GGA-PBEsol gives fluorine in an interstitial position (F_i) in cubic C (#227) (in the q = -1 charge state) (remark: from a small supercell, whose images affect the defect strongly) a distance between F and its nearest C neighbour of 1.31 Å, a F–C distance to the 2nd nearest C atom of 1.62 Å, a d(F–C) for the 3rd nearest C atom of 1.91 Å and a fluorine–carbon separation for the 4th to 5th closest neighbouring carbon atoms of 1.98 Å.